Y2Ni3PtIn2 [P3m1] | r²SCAN | worst-axis ρ_0λ: 17.9 ×10⁻¹⁶ Ω m²
Au₂PtBa₆ [P2₁/c] | r²SCAN | worst-axis ρ_0λ: 63.9 ×10⁻¹⁶ Ω m²
Sr₆P₃F [Cmc2₁] | r2SCAN+rVV10 | worst-axis ρ_0λ: 114 ×10⁻¹⁶ Ω m² | transport spin polarization: 49 %
La6AuIn3 [Pnnm] | r²SCAN | worst-axis ρ_0λ: 55.4 ×10⁻¹⁶ Ω m²
Ga₂CoTi₆ [P6̄2m] | r²SCAN | worst-axis ρ_0λ: 22.9 ×10⁻¹⁶ Ω m²
CaNi5Sb3 [Cmcm] | r²SCAN | worst-axis ρ_0λ: 28.6 ×10⁻¹⁶ Ω m²
Mg2FeNi5B2 [P4/mbm] | r²SCAN | worst-axis ρ_0λ: 17.4 ×10⁻¹⁶ Ω m² | transport spin polarization: 20 %
Ba₄SbBr₃ [P2/c] | r2SCAN+rVV10 | worst-axis ρ_0λ: 38.5 ×10⁻¹⁶ Ω m²